interstitial oxygen in amorphous gallium zinc oxide (Ga:Zn = 5:1), at a site where it rests at charge 0 as a peroxide ion, with O bonded to Ga at 1.90 Å, and O bonded to Ga at 1.92 Å, Ga at 2.01 Å | HSE (remark: a learned potential made the glass; not checked against measurements, and a related check on crystals missed; one site in one model) | E(2−/0) - E_VBM: 1.74 eV